graphite (carbon) (P6_3/mmc), -1.2% biaxial strain in the (0001) plane
functional: rev-vdW-DF2
mean biaxial stress (tension positive): -15.97 GPa

BaCu2S2 (I4/mmm), +3% biaxial strain in the (001) plane
functional: PBEsol
remark: doubtful
mean biaxial stress (tension positive): 3.286 GPa